formula	space group	system	theory	remark	(0/+1) defect level above the top of the valence band [eV]	(0/+1) defect level below the bottom of the conduction band [eV]
Zn2SnO4	P4122	Cl on O's site, on the 8d site with 3 Zn + 1 Sn neighbours at a mean 2.04 Å	r2SCAN with HSE06 band edges + a hydrogenic model with r2SCAN's band mass	the host's gap may be too narrow; this method missed its lab check	3.24	0.03